DFT results

1. hexagonal sodium strontium aluminum phosphide Na3Sr3AlP4 (space group P6_3mc, hexagonal): r²SCAN+rVV10 shifted to the HSE06 gap long-wavelength refractive index 2.56, electronic contribution to the dielectric constant 6.53, real refractive index (589 nm) 2.91, optical anisotropy Δn in the long-wavelength limit 0.011, birefringence (λ = 589 nm) 0.004, direct optical absorption onset E_onset at 1 μm⁻¹ 1.99 eV
2. Ag3MnSc3S8 (space group R-3m): r²SCAN shifted to the HSE06 gap long-wavelength refractive index 2.99, electronic contribution to the dielectric constant 8.93, real refractive index (589 nm) 3.26, optical anisotropy Δn in the long-wavelength limit 0.109, birefringence (λ = 589 nm) 0.114, direct optical absorption onset E_onset at 1 μm⁻¹ 0.95 eV